Calculated properties

*COH → *CO + *H over W(110) | RPBE//rev-vdW-DF2 | activation barrier relative to the adsorbed reactant 1.09 eV
gas-phase reaction Si3H8 → SiH3SiH + SiH4 | a collision-limit estimate on ωB97M-V//PBE0-D3(BJ) with Lindemann falloff (remark: not checked against measurements) | log k upper limit (base 10, k in s⁻¹) at 300 °C and 100 Pa N$_2$ -2.4
an O vacancy with added 2 F near the interface of amorphous Al2O3 on amorphous In3GaZn2O8, 2.6 Å into the amorphous In3GaZn2O8 from interface 1 | r2SCAN (remark: one site in one model; the defect moves or rebonds away from this site; a lower structure may be missing; not checked against measurements) | binding energy (positive if bound) relative to 2 separate atoms of interstitial F 5.9 Å into the amorphous In$_3$GaZn$_2$O$_8$, Fermi level at the VBM of amorphous In$_3$GaZn$_2$O$_8$ 1.93 eV | binding energy of 2 F atoms relative to separate interstitials 5.9 Å into amorphous In$_3$GaZn$_2$O$_8$ (positive if bound), Fermi level in the middle of the amorphous In$_3$GaZn$_2$O$_8$ band gap 1.93 eV | E$_B$ (bound if positive) relative to 2 separate interstitial F atoms at 5.9 Å in a-In$_3$GaZn$_2$O$_8$, for E$_F$ = E$_{CBM}$(a-In$_3$GaZn$_2$O$_8$) 1.93 eV
diamond cubic Si (space group Fd$\bar{3}$m), B–Mn defect pair (B$_{Si}$–Mn$_{i}$), charge +1, spin 5/2, about C3v symmetry, nucleus: Si with 4 Si at 2.35 to 2.47 Å and 1 Mn at 2.48 Å, 2.48 Å from the atom with the most spin, mean of 3 alike | DD-PBE0 on HSE06 geometries (remark: the isotropic part lacks core polarization) | A$_{iso}$(²⁹Si) 2.47 MHz | silicon-29 dipolar hyperfine coupling constant (A∥ − A$_{iso}$)/2 1.29 MHz
gas-phase reaction Nb(N(CH3)2)5 → Nb(CH3NCH2)(N(CH3)2)3 + HN(CH3)2 | PBE0-D3(BJ) (remark: the same calculation in ωB97M-V missed its lab check on main-group barriers) | transition-state enthalpy relative to reactants at 298 K, one step 116.6 kJ mol⁻¹ | entropy of activation at 298 K and 1 bar for a single step 7 J/(mol K)
GaAs (space group F-43m), interstitial Cu at the As core of the Lomer edge dislocation, Burgers vector 1/2⟨110⟩, line along ⟨110⟩, glide plane (001), core structure: 5/7 ring, one defect per 16.0 Å of line | r2SCAN (remark: this method missed its lab check in Si; includes the potential of a charged line, which depends on the cell; the crystal between the cell's cores is strongly sheared) | dislocation binding energy of the defect with charge +1, positive if attractive 0.15 eV
α-cristobalite SiO$_2$(101) surface with 4.9 single silanol groups per nm², Al atom (bonded to 4 C) of intact adsorbed Al2Me6, coverage 0.61 per nm² | r2SCAN ΔSCF on r2SCAN+rVV10 geometries (remark: its lab check passed, but had no case like this; partly dissociated, with a bond stretched by over 18%; its calibration, in a metal, may not carry over) | Al 2p3/2 binding energy (referenced to the vacuum level of the adsorbate-free surface, calibrated to one measured line) 78.11 eV
gaseous N,N'-diisopropylformamidine (HiPr-fmd), C atom (bonded to H, N and 2 C; C-N 1.46 Å, C-C 1.52 to 1.53 Å), isolated molecule | PBEsol ΔSCF on r2SCAN+rVV10 geometries | carbon 1s ionisation energy referred to the vacuum level and calibrated against one measured line 291.58 eV | C 1s binding energy shift relative to C bonded to 4 H in gas-phase CH$_4$ 0.74 eV
single Cl-for-O substitution in an amorphous oxide with cation composition In:Ga:Zn = 4:1:1, at an O site originally bonded to In at 2.11 Å, In at 2.11 Å, In at 2.11 Å | HISS (remark: a learned potential made the glass; not checked against measurements; one site in one model; may include the glass's own relaxation) | (+1/-1) transition level below the conduction band -0.37 eV
electron-attachment-induced NCO loss from gas-phase PCl$_2$(NCO) giving PCl$_2$⁻ | ωB97M-V//ωB97X-D3(BJ) (remark: not checked against measurements) | thermodynamic energy threshold E$_{thr}$ at 0 K 1.97 eV
sp²-bonded a-BN, one Ne atom, at one cell's bottleneck, in a ring of 7 B and 7 N atoms, centred 2.01 Å from the nearest atom of the undisturbed glass, closest contact Ne to N 2.27 Å | r2SCAN+rVV10 (remark: not checked against measurements; the glass is a bond-switching model) | permeation activation energy E$_P$ (maximum along the most favorable pathway through the glass, measured from the free gas) 1.94 eV | bottleneck energy of the easiest diffusion path through the glass, relative to the most stable site 2.12 eV | ΔE$_{ZPE}$ for the barrier to permeation 0.04 eV
monoclinic polymorph of Hf$_{0.5}$Zr$_{0.5}$O$_2$ (space group P21/c), clamped to the polar phase's (001) plane at 0% biaxial strain, in its own lowest orientation, one quasi-random Hf16Zr16O64 cell | r2SCAN (remark: not checked against measurements) | calculated band-gap energy 4.33 eV